1. InGa4Sb5 (R3m), Cd on Ga's site: the study of a defect (r²SCAN+rVV10, against HSE06's band edges) defect formation energy E_f (EF at midgap, most favorable chemical potentials) 0.12 eV
2. Na2UGeO6 (#84): DFT-HSE06 magnetic moment 0.00 μ_B/atom
3. Ca7AlRu16O48 (#8): DFT-HSE06 calculated bandgap 0.65 eV
4. CaZr(BO3)2 (#148): DFT-r2SCAN Wulff-shape surface energy Σγ_hkl A_hkl/ΣA_hkl 0.80 J m⁻², surface area fraction of the dominant form on the equilibrium crystal shape 67 %, degree of flatness of the equilibrium particle shape 1, elongation of the equilibrium morphology 1, sphericity Ψ of the equilibrium particle shape 0.90, energy of formation for a particle 5 nanometres in size -3.092 eV per atom
5. Ba3MgRu2O9 (P63/mmc), (11-26) surface: DFT-r2SCAN specific surface energy 1.20 J m⁻²
6. Ag2GeTeS2 (#36): r²SCAN+rVV10 calculated smallest direct gap 0.82 eV
7. TiW17Se36 (P-6m2): HSE06+D3 calculated bandgap 0.00 eV
8. MgZn15Ga8O16N8 (#1): B3LYP magnetic moment 0.00 μ_B/atom
9. NbSe4 (#124): r²SCAN+rVV10 volumetric mass density 6.07 g/cm^3, ΔE vs. competing phases 28 meV per atom, cohesive energy 4.13 eV per atom, electronic DOS g(EF) 0.22 per eV per atom
10. Li6Al (#166), (0001) face: RPBE adsorption energy of intact CO2 (RPBE) -2.25 eV
11. WMn8Ni9Al18 (#12): DFT-r2SCAN maximum local moment m_max 3.13 μ_B, magnetization 0.60 T, abs(P(EF)) 2 %, energy of the lowest non-ferromagnetic order relative to the ferromagnetic state 4 meV per magnetic atom
12. ilmenite-type TiSnO3: the RPA on parting layers (on PBEsol's orbitals, with r²SCAN+rVV10's spacing and relaxation) exfoliation energy per unit area at the RPA level 12.6 meV/Å²
13. ZnMnSi2O6 (#15): DFT-HSE06 calculated bandgap 3.98 eV
14. Y2Ni2Al (Immm): DFT-r2SCAN E_f -0.52 eV per atom
15. La5Sb3 (#193), compare: mixture: PBEsol against the same mixture relaxed again PBEsol decomposition energy ΔE_decomp (compound minus competing-phase mixture) 1 meV per atom
16. Zr3Hg (#223), (221) face: DFT-r2SCAN specific surface energy 1.89 J m⁻²
17. Sc3AsTe (#11), (101) face: r²SCAN+rVV10 specific surface energy 1.01 J m⁻²
18. Ba2GeN (#14): DFT-HSE06 calculated smallest direct gap 0.68 eV, calculated Eg^SOC 0.59 eV
19. Sr8Sb5Cl (#82): r²SCAN+rVV10 volumetric mass density 4.60 g/cm^3, ΔE vs. competing phases 34 meV per atom, cohesive energy 3.66 eV per atom
20. SrZnOSe (#186): DFT-r2SCAN elastic shear modulus 31 GPa, E-modulus 79 GPa
21. GaGeO2 (#166): DFT-r2SCAN volume 11.8 Å3/atom
22. Zr5C4 (#166), Ir in dilute solid solution: DFT-r2SCAN solution energy of Ir 0.80 eV, heat of solution of iridium at its solubility limit 2.65 eV, V(cell with one Ir solute) − V(pristine cell) 12.3 Å³
23. NaCuO2 (#12): RPA on RPBE's orbitals, for r²SCAN's lowest face E_surf (RPA) 0.37 J m⁻²
24. V64AgSi31C32 (#187): DFT-r2SCAN E_f -0.57 eV per atom